Calculations on hexagonal C2Hf4SeSn [P-6m2, #187] with DFT (r2SCAN) yield a lattice parameter a of 3.388 Å and a c-axis lattice parameter of 13.38 Å.

With hybrid DFT (HSE06), we obtain for a (10-10)-oriented surface of trigonal FeKMo2O8 [P-3m1, #164] (4.9 Å thick) (remark: doubtful: the run may have ended in a false, metastable or unconverged electronic or spin state) an E_vac − E_VBM of 6.03 eV.

With DFT (r2SCAN), we obtain for Pb substituting for Cu in Cu2InAlS4 [I-42m] (1 in 8) a lattice parameter a of 5.531 Å, a c-axis lattice parameter of 10.87 Å, an average nearest-neighbor distance at the 4-coordinate dopant site of 2.756 Å and a ΔV_atom/V_atom of 5.710 %.

With DFT (r2SCAN), we obtain for a neutral Ga-on-As antisite defect (GaAs) in monoclinic ordered Ga0.5Al0.5As0.25Sb0.75 [C2, #5] (32-atom simulation cell) a mean outward relaxation of the nearest neighbours around the defect of 0.004 Å and a maximum host-atom displacement Δr_max of 0.068 Å.

Calculations on a (100)-oriented surface of tetragonal Br5InNa4 [I4/m, #87] (14.4 Å thick) with SevenNet-l3i5 (machine-learned potential) yield an E_surf of 0.13 J m⁻².

Calculations on Ge on the Al site (GeAl) (site 1 of 3) in tetragonal Al6Ni3PtRu2 [P4/mmm, #123] (with 4.17% germanium) with DFT-PBEsol yield a density of states N(E) averaged over approximately E_F ± 0.4 eV of 0.402 states/eV per atom.

With DFT (r2SCAN), we obtain for Al on the Fe site (Al_Fe) in cubic FeIrV6 [Pm-3, #200] (site fraction 1/4) an energy of substitution of -0.54 eV.

Calculations on a (110)-oriented surface of cubic S2Th [Fm-3m, #225] (11.7 Å thick) with HSE12s yield a calculated direct gap E_g,dir of 2.478 eV.

With DFT (LDA), we obtain for Ti4GaAlN2 [P-6m2] (remark: doubtful: it includes the strain energy of another functional's geometry) a heat of formation of -1.56 eV/atom.

Calculations on the (10-10) surface of HfZr2 [P6/mmm] (8.6 Å film) with hybrid DFT (HSE06) (remark: doubtful: it includes the strain energy of another functional's geometry) yield an E_surf of 2.18 J m⁻².

With r2SCAN+rVV10, we obtain for the (11-20) surface of CsCoF3 [P63/mmc] (12.5 Å film) a max. atomic spin moment m_s of 2.672 μB.

With DFT (r2SCAN), we obtain for orthorhombic In2NiPdSr2 [Pmn21, #31] a heat of formation of -0.49 eV/atom.